Relaxed structures from a DFT study of a free-standing (010) film of 4 cation layers cut from monoclinic (P21/c) Hf0.5Zr0.5O2; Hf and Zr in alternate planes, bare

They can include metastable forms, forms that only their symmetry keeps from distorting, and reference structures, such as a clean host or a free molecule. Many lattices were held, and may come from another functional. Learned potentials proposed many of the starting structures, and made any amorphous part.

A film (4 Hf, 16 O and 4 Zr atoms), relaxed in r2SCAN+rVV10:
24
Lattice="5.1073 0 0 0.8419 5.2008 0 0 0 23.8" pbc="T T F"
O 0.742 3.28 7.02
O 2.685 0.225 7.099
Zr 1.599 1.694 7.925
Hf 4.386 3.957 8.167
O 4.932 1.803 8.853
O 2.715 2.98 9.098
O 2.218 0.401 9.628
O 5.448 4.484 9.749
Zr 3.852 1.317 10.468
Hf 2.062 4.285 10.847
O 0.326 0.791 11.648
O 3.467 2.948 11.629
O 2.698 0.226 12.229
O 0.92 3.259 12.369
Zr 1.384 1.439 13.317
Hf 4.387 3.947 13.34
O 5.034 0.142 14.152
O 2.955 2.678 14.16
O 2.489 0.068 14.927
O 5.463 2.71 14.939
Hf 1.845 4.001 15.694
Zr 3.967 1.381 15.761
O 5.06 0.076 16.78
O 2.882 2.702 16.773

A film (4 Hf, 16 O and 4 Zr atoms), relaxed in r2SCAN+rVV10:
24
Lattice="5.1073 0 0 0.8419 5.2008 0 0 0 23.8" pbc="T T F"
O 2.542 3.17 7.018
O 2.999 0.308 7.087
Zr 1.778 1.66 7.877
Hf 3.962 3.956 8.283
O 4.95 2.07 8.608
O 2.249 0.226 9.521
O 2.595 2.779 9.487
O 5.497 4.574 9.695
Zr 3.946 1.302 10.382
Hf 2.052 4.245 10.93
O 0.418 0.887 11.582
O 3.586 2.936 11.704
O 2.743 0.241 12.186
O 0.989 3.313 12.423
Zr 1.442 1.456 13.308
Hf 4.403 3.959 13.349
O 5.075 0.198 14.128
O 2.97 2.7 14.192
O 2.525 0.088 14.906
O 5.486 2.75 14.948
Hf 1.879 4.021 15.695
Zr 4.003 1.412 15.76
O 5.092 0.104 16.773
O 2.917 2.732 16.782

A film (4 Hf, 16 O and 4 Zr atoms), relaxed in r2SCAN+rVV10:
24
Lattice="5.1073 0 0 0.8419 5.2008 0 0 0 23.7" pbc="T T F"
O 2.69 0.226 7.039
O 0.766 3.298 6.977
Zr 1.614 1.699 7.872
Hf 4.398 3.967 8.114
O 4.936 1.787 8.779
O 2.733 2.981 9.052
O 2.24 0.399 9.567
O 5.46 4.475 9.706
Zr 3.872 1.32 10.413
Hf 2.082 4.286 10.792
O 0.355 0.802 11.583
O 3.486 2.948 11.578
O 2.721 0.229 12.172
O 0.942 3.267 12.317
Zr 1.406 1.444 13.258
Hf 4.407 3.951 13.285
O 5.056 0.15 14.092
O 2.975 2.682 14.106
O 2.511 0.071 14.87
O 5.483 2.716 14.883
Hf 1.868 4.004 15.637
Zr 3.989 1.385 15.705
O 5.082 0.08 16.723
O 2.905 2.707 16.717
